| formula | symmetry | case | functional | remark | result |
|---|---|---|---|---|---|
| 4H-silicon carbide | - | $\mathrm{V_{C}}$–$\mathrm{Ti_{Si}}$, on the hexagonal site of C and the quasi-cubic site of Si, net spin 0 μB at charge +2 and 1 μB at charge +1 | r²SCAN | from an extrapolated curve; such barriers missed their lab check, and real ones can be far lower | classical capture barrier from the configuration-coordinate curves (electron capture at charge +2) 1.91 eV |
| wurtzite GaN | P63mc | Zn on Ga's site, net spin 1 μB at charge 0 and 0 μB at charge -1 | HISS | such barriers missed their lab check, and real ones can be far lower | classical capture barrier from the configuration-coordinate curves (electron capture at charge 0) 1.52 eV |
| m-hafnium dioxide | - | $\mathrm{N_{O}}$ defect, on the O site with 3 Hf neighbours at a mean 2.08 Å, net spin 0 μB at charge +3 and 1 μB at charge +2, in a metastable form at charge +2 | DD-r2SCAN | one charge is never the lowest (negative U); a lower electronic state was found; the carrier changes its orbital on the way; one vibration describes it poorly; the host also self-traps holes; such barriers missed their lab check, and real ones can be far lower | classical capture barrier from the configuration-coordinate curves (hole capture at charge +2) 0.04 eV |
| beta-Si3N4 | P63/m | interstitial H, net spin 0 μB at charge +1 and 1 μB at charge 0, in a metastable form at charge 0 | DD-r2SCAN | one charge is never the lowest (negative U); from an extrapolated curve; such barriers missed their lab check, and real ones can be far lower | classical capture barrier from the configuration-coordinate curves (electron capture at charge +1) 0.00 eV; Marcus capture barrier (electron capture at charge +1) 0.04 eV |
| alpha-quartz silicon dioxide | - | $\mathrm{V_{O}}$–$\mathrm{S_{O}}$, net spin 1 μB at charge -1 and 0 μB at charge -2, in a metastable form at charge -1 | HISS | the same atoms are lower as another defect; it has rearranged away from the named sites; one vibration describes it poorly; the carrier changes its orbital on the way; such barriers missed their lab check, and real ones can be far lower | classical capture barrier from the configuration-coordinate curves (electron capture at charge -1) 0.61 eV; Marcus capture barrier (electron capture at charge -1) 0.25 eV; Marcus capture barrier (hole capture at charge -2) 2.22 eV |
| diamond cubic Si | Fd-3m | Se on Si's site next to a vacancy of Si, net spin 2 μB at charge 0 and 1 μB at charge -1 | DD-r2SCAN | the spin is unsure; such barriers missed their lab check, and real ones can be far lower | classical capture barrier from the configuration-coordinate curves (electron capture at charge 0) 0.01 eV; Marcus capture barrier (electron capture at charge 0) 0.01 eV; Marcus capture barrier (hole capture at charge -1) 1.16 eV |
| InGaZnO4 | P2/m | vacancy of Ga next to interstitial H, with its cations ordered, net spin 1 μB at charge -1 and 0 μB at charge -2 | HISS | one charge is never the lowest (negative U); such barriers missed their lab check, and real ones can be far lower | classical capture barrier from the configuration-coordinate curves (electron capture at charge -1) 0.11 eV; Marcus capture barrier (electron capture at charge -1) 0.17 eV; Marcus capture barrier (hole capture at charge -2) 0.05 eV |
| monoclinic zirconium oxide | P2$_1$/c | $\mathrm{Os_{Zr}}$ defect, net spin 1 μB at charge -1 and 0 μB at charge -2 | HSE06 | the carrier changes its orbital on the way; such barriers missed their lab check, and real ones can be far lower | classical capture barrier from the configuration-coordinate curves (electron capture at charge -1) 0.00 eV; Marcus capture barrier (electron capture at charge -1) 0.01 eV |
| zinc-blende GaAs | F-43m | vacancy of As, net spin 1 μB at charge 0 and 0 μB at charge -1 | r²SCAN | one charge is never the lowest (negative U); one vibration describes it poorly; such barriers missed their lab check, and real ones can be far lower | classical capture barrier from the configuration-coordinate curves (electron capture at charge 0) 0.03 eV |
| α-aluminium oxide | - | $\mathrm{Sb_{Al}}$ defect, net spin 1 μB at charge -3 and 0 μB at charge -4, in a metastable form at charge -3 | r²SCAN | one charge is never the lowest (negative U); an unsure charge correction; the carrier changes its orbital on the way; such barriers missed their lab check, and real ones can be far lower | classical capture barrier from the configuration-coordinate curves (electron capture at charge -3) 0.13 eV; Marcus capture barrier (electron capture at charge -3) 0.12 eV |